Calculated properties

Within r2SCAN on r2SCAN+rVV10 geometries, an O atom (in a molecule with no bond to the surface; bonded to H and C; accepting an H bond from N, donating an H bond to N) of intact adsorbed EtOH on a-Si$_3$N$_4$ with 4.3 NH$_2$/nm² and 4.3 NH/nm² (coverage 0.86 per nm²) (remark: one small patch, and a learned potential made the glass; the surface is metastable, as it has a lower form) is found to have a Bader charge of O (ground state) of -1.24 e, a Bader charge of O (with the core hole, counting its charge) of -0.77 e and an adsorbate's gain of Bader electrons with the core hole (which overstates the charge transfer) of 0.14.

Within optB88-vdW//rev-vdW-DF2, the reaction Ni(iPr-dad)2* → Ni(CH3CH(CH3)NCHCHNC(CH3)CH3)(iPr-dad)* + H* on Al/Ni-terminated NiAl(110) precovered with 4.9 C2H5 per nm² (1.64 nm² cell, iPr-dad: 1,4-diisopropyl-1,4-diazabutadiene) (remark: the same calculation in rev-vdW-DF2 missed its lab check on clean surfaces' barriers; the barrier may be too high, as the path starts above the reactants' lowest state) is found to have an activation barrier from the adsorbed reactant of 1.57 eV, an energy of the transition state relative to the gas-phase reactant of 0.41 eV and an energy of the transition state less that on the clean surface, both relative to the gas of 1.16 eV.

An O atom (bonded to 1 Ga and 3 Zn; 3.19 Å from the defect) at an O vacancy holding one H (charge +1; as H on metal; the missing O was bonded to 1 In, 1 Ga and 2 Zn; nearest metals Zn at 1.9 Å, Zn at 2.0 Å, Ga at 2.4 Å, In at 2.4 Å and Zn at 2.9 Å) in amorphous mixed oxide of indium, gallium and zinc in the atomic proportions 1:3:6 was studied in r2SCAN (remark: not checked against measurements; a learned potential made the glass; without the cell's charged background, about 0.2 eV higher per unit of positive charge; with the core hole its sign may differ), where its initial-state O 1s binding-energy shift (relative to its element's mean in the defect-free film) equals 0.61 eV and its initial-state O 1s binding-energy shift (relative to the same atom without the defect) equals 0.30 eV.

An O atom (bonded to 1 In and 2 Ga; to 2 In and 2 Ga without the defect; 3.85 Å from the defect) at an O vacancy (charge +2; the missing O was bonded to 2 In and 1 Ga; nearest metals In at 2.1 Å, In at 2.4 Å, Ga at 2.8 Å, Ga at 3.1 Å and Zn at 3.3 Å) in amorphous mixed oxide of indium, gallium and zinc in the atomic proportions 2:3:1 was studied in r2SCAN (remark: not checked against measurements; a learned potential made the glass; includes a lasting rearrangement of the glass; without the cell's charged background, about 0.2 eV higher per unit of positive charge; with the core hole its sign may differ), where its initial-state O 1s binding-energy shift (relative to its element's mean in the defect-free film) equals 0.07 eV and its initial-state O 1s binding-energy shift (relative to the same atom without the defect) equals 0.05 eV.

Within r2SCAN-D4/SMD//B3LYP-D4 with 12 explicit outer waters, the reaction of [WO$_2$(OH)$_2$(H$_2$O)$_2$] with C$_2$H$_4$O$_2$ in water to give [WO$_2$(C$_2$H$_3$O$_2$)(OH)(H$_2$O)$_2$] and H$_2$O (ligand, in any protonation state: acetate) (remark: not checked against measurements, and ωB97M-V/SMD's mean absolute error on binding constants is 2.5 log units) is found to have a log10 of the equilibrium constant at 25 °C of 1.2.

gaseous CH2SiMe3 (name: trimethylsilylmethyl radical) was studied in binary-encounter-Bethe (BEB) theory on G0W0 levels//ωB97X-D3(BJ) (remark: this method missed its lab check), where its peak total electron-impact ionization cross section equals 16.2 Å².

Within r2SCAN, cubic ZrN [#225] (under a constant hydrostatic pressure of 4 GPa, in tension along [100], other stresses relaxed, stress and strain counted from the hydrostatic state) is found to have a strain enthalpy (at 1% tensile strain) of 1.9 meV/atom, a strain enthalpy (at 2.5% tensile strain) of 11.2 meV/atom, a strain enthalpy (at 5% tensile strain) of 41.3 meV/atom and a strain enthalpy (at 7.5% tensile strain) of 84.9 meV/atom.

Within r2SCAN, a Zn atom (bonded to 5 O; to 4 O without the defect; 3.35 Å from the defect) at interstitial H (charge -1; as a hydroxyl; nearest metals Zn at 2.4 Å, In at 2.7 Å, In at 3.1 Å, Ga at 3.1 Å and Ga at 3.2 Å) in amorphous mixed oxide of indium, gallium and zinc in the atomic proportions 4:1:1 (remark: not checked against measurements; a learned potential made the glass; it may ionize in a larger cell; metals trap two of the electrons, and in HSE06 such forms are almost never as stable as charge +1; includes a lasting rearrangement of the glass; without the cell's charged background, about 0.2 eV higher per unit of positive charge; with the core hole its sign may differ) is found to have an initial-state Zn 1s binding-energy shift (relative to its element's mean in the defect-free film) of 0.41 eV and an initial-state Zn 1s binding-energy shift (relative to the same atom without the defect) of 0.12 eV.

the reaction TaH3Cp2(g) + 4 SiHCl3(g) + 13/6 H2(g) → TaSi2(s) + 10/3 CH3CCH(g) + 2 SiCl2(g) + 8 HCl(g) was studied in rev-vdW-DF2 (remark: this method missed its lab check, putting depositions too far uphill), where its electronic reaction energy equals 12.72 eV, its reaction free energy with each gas at 1 bar (200 °C) equals 7.62 eV, its reaction free energy with each gas at 1 bar (300 °C) equals 6.59 eV and its reaction free energy with each gas at 1 bar (400 °C) equals 5.56 eV.

the product complex of the gas-phase abstraction Ga(C2H5)3 + O → Ga(C2H4)(C2H5)2 + OH (triplet) was studied in ωB97M-V//ωB97X-D3(BJ) (remark: not checked against measurements), where its enthalpy at 298 K relative to the separated reactants equals -220.4 kJ/mol.

Within r2SCAN+rVV10, the etch step (*Ge)2(*GeH)Ge(OH) + H2O(g) → (*Ge)2Ge(OH)2 + *GeH2 (H2O breaking the Ge-Ge dimer bond) on Ge(100)-(2×1), with one H on each dimer atom (1.28 nm² cell) is found to have a zero-point correction to the activation barrier (from the adsorbed state) of -0.01 eV, a zero-point correction to the transition-state energy (relative to the separated reactants) of 0.06 eV, a zero-point correction to the adsorption energy before reaction of 0.08 eV and a zero-point correction to the reaction energy (from the separated reactants to the product) of -0.01 eV.

the fcc Rh Σ9 (221)[1$\bar{1}$0] symmetrical tilt grain boundary containing Mn (substituting for Rh, 1.15 solute atoms per nm²) was studied in LDA + Landauer transport (remark: the same calculation in r2SCAN missed its lab check on pure metals' clean boundaries; what a magnetic solute adds depends strongly on the functional; may not be converged), where its specific resistance of one spin channel alone (spin up) equals 0.825 fΩ m² and its specific resistance of one spin channel alone (spin down) equals 0.912 fΩ m².

Within r2SCAN on HSE06 geometries, a phosphorus–fluorine defect pair ($\mathrm{P_{Si}}$–$\mathrm{F_{i}}$) in 4H-SiC [#186] (4H polytype, charge +1, spin 1/2, on the quasi-cubic site of Si, about C1 symmetry, nucleus: P with 4 C at 1.77 to 1.84 Å, part of the defect, 1.77 Å from the atom with the most spin) (remark: this charge is never the stable one) is found to have a net spin on the atom (in its Voronoi cell) of 0.008 electrons.

Within r2SCAN, hexagonal CdSe [#186] (wurtzite structure, in tension along [2-1-10], other stresses relaxed) is found to have a transverse strain (along [0001], at 23.1% tensile strain) of -7.6 %.

An ordered monolayer of the thiol C4H10S (R-SH → RS* + H*, R = butyl, H* on a surface anion) on clean MgO(100) surface (4.55 molecules per nm², 2 per cell) was studied in BEEF-vdW on rev-vdW-DF2 geometries (remark: not checked against measurements; protons moved, so the layer isn't quite the equation's product), where its reaction energy per molecule (from the uncoated surface and the gas, negative if favourable) equals -0.56 eV.

The ligand transfer F* + Si(CH3)4 → CH3* + SiF(CH3)3, which hands CH3 to a top Sn atom (originally bonded to 5 O and 1 F) on fluorinated (110)-oriented rutile SnO$_2$ with a surface fluorine concentration of 9.3 atoms nm⁻² (1.29 nm² cell) was studied in r2SCAN+rVV10 (remark: sensitive to the slab's thickness; the product has a lower form), where its length of the new C-Sn bond in the product equals 2.14 Å.

Within B3LYP-D4/C-PCM, the second transition state in the aqueous oxidation of the Si-Si bond of SiH(SiH3)F-SiH3 (a cluster model of silicon) by peracetic acid with HF (3 further explicit waters, etchant at 1 mol/L, its parts already together, multistep oxidation; at this point: Si-O forms, Si-Si breaks, O-O breaks and 3 H transfers) is found to have a Si-Si distance (bond to the leaving group) of 2.444 Å and a magnitude of the imaginary frequency of 492 cm-1.

hexafluorobutadiene (C4F6) adsorbate on a pristine Al(111) surface (coverage 0.91 per nm², intact) was studied in r2SCAN+rVV10 (remark: this method missed its lab check; at best metastable, as a reacted form is lower in r2SCAN+rVV10), where its adsorption energy (negative if bound) equals -1.12 eV.

Within r2SCAN molecular dynamics, a primary knock-on oxygen atom in InGaZnO$_4$ (layered, Ga/Zn-ordered structure, axes b < a < c, bonded to 2 Ga and 2 Zn, 182-atom cell at 0 K, kicked about 3° off the line of one of its bonds, towards that neighbour, 3° from pointing at a bonded neighbour, 82° from the c axis, on a line that passes 0.1 Å from the Ga atom 1.9 Å ahead, one trajectory after a recoil of 35.7 eV) (remark: may be off, as a trajectory didn't conserve energy well) is found to have a potential energy over the perfect crystal's (at 27.52 fs) of 9.20 eV, a potential energy over the perfect crystal's (at 41.48 fs) of 19.81 eV, a potential energy over the perfect crystal's (at 63.49 fs) of 20.09 eV, a potential energy over the perfect crystal's (at 95.24 fs) of 24.61 eV, a potential energy over the perfect crystal's (at 140.24 fs) of 23.13 eV and a potential energy over the perfect crystal's (at 207.74 fs) of 20.14 eV.

Si$_3$H$_8$* → SiH$_3$SiH$_2$* + SiH$_3$* on silicon-terminated C54-TiSi$_2$(111) with 3.7 preadsorbed N(CH$_3$)$_2$/nm² (1.36 nm² cell) was studied in RPBE//rev-vdW-DF2 (remark: not checked against measurements; an adsorbed state may be short-lived; it may split as it lands), where its reaction energy (each species adsorbed separately) equals 1.17 eV.

an isolated Ir atom dissolved in a-SiOₓ of composition x = 1.5 (charge +1, mean over cells) was studied in r2SCAN (remark: the glass is a bond-switching model; an electronic state is unsure), where its net spin moment (at the transition state of migration) equals 0.0 μB, its distance from Ir to its nearest atom (at the transition state of migration) equals 2.05 Å and its strain energy of the glass (at the transition state of migration) equals 4.01 eV.

Within rev-vdW-DF2, CH$_3$C(O)CHCCH$_2$ adsorbed on Si-terminated IrSi(011) (b < a < c) precovered with 15.3 Si nm⁻² (1.57 nm² cell) (remark: the surface itself rearranges; the layer is metastable) is found to have a shortest bond from adsorbate C to surface Si of 1.93 Å, a shortest bond from adsorbate O to surface Si of 1.69 Å, a longest C-C bond length within the adsorbate of 1.52 Å and a C-O bond length within the adsorbate of 1.48 Å.

The band of the Hf-O stretch of OH bonded to Hf (the higher in wavenumber of 2 such; one mode per cell) at the reacting site after the step O-HfCl2(OH)* + H2O → O-HfCl(OH)2* + HCl (earlier: HfCl4 binds at O-H and loses Cl as HCl, then H2O replaces the grafted group's Cl with OH, releasing HCl) on SiO$_2$(101) (α-cristobalite, 4.9 single silanols/nm²) (1.6 nm² cell) was studied in r2SCAN+rVV10 (remark: the product may have lower forms), where its mean length of the stretching bonds equals 1.897 Å and its Cartesian force constant between the bond's two atoms (along the bond) equals 26.9 eV/Å².

An arsenic-for-oxygen substitution ($\mathrm{As_{O}}$) in wurtzite ZnO (net spin 1 μB at charge +4 and 0 μB at charge +3) was studied in DD-r2SCAN (remark: it has rearranged away from the named sites; one charge is never the lowest (negative U); the same atoms are lower as another defect; an unsure charge correction), where its transition level above valence band (+4/+3) equals 0.92 eV and its transition level below conduction band (+4/+3) equals 2.43 eV.

An ordered alloy with Au on 1 of 16 Cu sites in Cu [Fm-3m] (neutral Cu15Au cell of symmetry Im-3m) was studied in RPBE, where its mean lattice constant a (of the host's cell) equals 3.715 Å.

Within HSE06 ΔSCF, a Ga atom (bonded to 3 N at 1.86 to 1.87 Å; 2.4 Å from the defect's centre; 0.8 Å into the GaN from the interface at the Ga face (0001) of GaN) at an N vacancy (charge +3; 1.6 Å into the GaN from the interface at the Ga face (0001) of GaN) in a stack of coherently strained Al$_{0.25}$Ga$_{0.75}$N on GaN(0001) (remark: atoms' shifts narrowly missed their lab check; one small model of the interface; the alloy is an ordered stand-in) is found to have a core-level Ga 2p binding-energy shift (relative to the mean line inside the GaN without the defect) of 2.03 eV.

Within HSE06 on r2SCAN geometries, a Ga atom (bonded to 4 O; 3.77 Å from the defect) at interstitial H (charge -1; as H on metal; nearest metals Ga at 1.5 Å, Ga at 2.3 Å, Ga at 2.9 Å, Ga at 3.3 Å and In at 3.4 Å) in amorphous InGaO_x (In/Ga = 1/5) (remark: such values missed their lab check; a learned potential made the glass; usually not the lowest form at this charge) is found to have a quadrupole coupling C_Q of ⁷¹Ga of 19.7 MHz.

Within r2SCAN+rVV10 with HSE06 band edges, a tungsten-for-antimony substitution ($\mathrm{W_{Sb}}$) in stibnite Sb$_2$S$_3$ [#62] (on the 4c site with 5 S neighbours at a mean 2.70 Å) (remark: the carriers may be the host's own) is found to have a lowest stable charge of -2 e.

Within rev-vdW-DF2, AlH2(hfac) adsorbed on Al/Cu-terminated η2-CuAl(001) (axes b < c < a) (hfac: hexafluoroacetylacetonate) is found to have a shortest bond from adsorbate Al to surface Cu of 2.71 Å, a shortest bond from adsorbate Al to surface Al of 2.84 Å, a shortest bond from adsorbate H to surface Al of 1.67 Å, a shortest bond from adsorbate O to surface Al of 1.84 Å, a shortest bond from adsorbate C to surface Al of 2.21 Å and a longest Al-H bond length within the adsorbate of 1.92 Å.

Within optB88-vdW//rev-vdW-DF2, Al(N(CH3)2)3Cl adsorbed on Al/Ru-terminated RuAl(110) (remark: the same calculation in rev-vdW-DF2 missed its lab check) is found to have a formation energy (against Al(s), CH4(g), NH3(g), HCl(g) and H2(g)) of 0.48 eV.

Within r2SCAN+rVV10, a top Zr atom (originally bonded to 6 F) carrying 4 CH3 (the surface has 4 F fewer) on ZrF$_4$ in amorphous form (1.39 nm² cell) (remark: one site of one small amorphous model) is found to have a Bader charge of the Zr atom of 2.32 e, a total Bader charge of the ligands of -1.92 e, an outward displacement of the Zr atom of 1.15 Å, a length of the Zr atom's shortest bond to the surface of 2.23 Å and a number of the Zr atom's remaining bonds to the surface of 2.

Within r2SCAN+rVV10, the etch step *ZnCl + HCl(g) → *ZnCl-Cl + H (on 1 S) (HCl splitting its H-Cl bond; once the site has reacted with 1 HCl) on bare zinc-blende ZnS(110) (1.22 nm² cell) (remark: the saddle covers only a later part of the step) is found to have a Bader charge of the reacting Zn atom at the transition state of 1.07 e, a Bader charge of the reacting S atom at the transition state of -0.86 e, a Bader charge of the reacting Cl atom at the transition state of -0.52 e and a Bader charge of the reacting H atom at the transition state of 0.35 e.